crystal  symmetry  case  functional  result  experimental value
SrCdBi2  I4/mmm  -  G₀W₀@r²SCAN  narrowing of the bands at the Fermi level by G0W0 from r2SCAN -4 %; occupied bandwidth by G0W0 from r2SCAN 5.32 eV; quasiparticle weight Z at the Fermi level by G0W0 from r2SCAN 0.715  -
Cu2GeS3 (copper germanium sulfide)  Imm2  -  r2SCAN  formation energy -0.4 eV/atom  Cu2GeS3 (Cc): formation enthalpy -213.7 kJ/mol (298 K, EMF)
Fe5B2  C2/c  (201) surface plane  r²SCAN+rVV10  work function 4.7 eV  -
Re4As5S4  F-43m  -  r2SCAN  mean ε2 of the transitions between bands from 800 to 2500 nm 6.1; mean absorption of a small sphere in water from 700 to 1350 nm 2.0 μm² per μm³; mean absorption of a small sphere in water from 400 to 700 nm 7.2 μm² per μm³  -